The Pt_Si-Bi_Si associate in elemental silicon (in its lowest form at each charge) was studied in DFT-r2SCAN (remark: the spin is unsure), where its donor level (+/0) above Ev equals 0.33 eV, its d(ET − EV)/dp, +1/0 level equals -2 meV/GPa and its pressure coefficient of EC − ε(+1/0) equals -16 meV/GPa.
RhF6 adsorbed on Si-terminated MnP-type RhSi(011) (axes b < a < c) precovered with 7.6 Cl per nm² (1.58 nm² cell) was studied in rev-vdW-DF2 (remark: the layer rearranges into a higher form than its reference, and a lower one may exist; an adsorbed state may be short-lived; it may split as it lands), where its shortest F-Si distance (adsorbate F, surface Si) equals 1.66 angstrom, its shortest F-Rh distance (adsorbate F, surface Rh) equals 2.23 angstrom and its longest rhodium-fluorine bond length in the adsorbate equals 2.24 angstrom.
Within HISS, the V_Si-B_C associate in 4H-carborundum (on the hexagonal site of Si and the quasi-cubic site of C, net spin 2 μB at charge -1 and 1 μB at charge -2) (remark: the same atoms are lower as another defect) is found to have a mass-weighted structural difference ΔQ = (Σ mi ΔR_i²)^½ between charge states -1 and -2 of 0.90 amu^½ Å and a maximum displacement of any atom between the q = -1 and q = -2 geometries of 0.07 angstrom.
In on Zr's site in monoclinic ZrO2 (space group P21/c) (charge +1, spin 1, about C1 symmetry, nucleus: Zr with 7 O at 2.08 to 2.21 Å, 3.75 Å from the atom with the most spin) was studied in DFT-HSE06 (remark: a lower, rearranged state exists; the isotropic part is numerically unsure by about 3 MHz; the isotropic part lacks core polarization), where its ⁹¹Zr hyperfine interaction tensor eigenvalue closest to zero equals 5.99 MHz, its ⁹¹Zr hyperfine interaction tensor eigenvalue of second-largest magnitude equals 6.61 MHz and its largest-magnitude principal value of the ⁹¹Zr hyperfine tensor equals 7.07 MHz.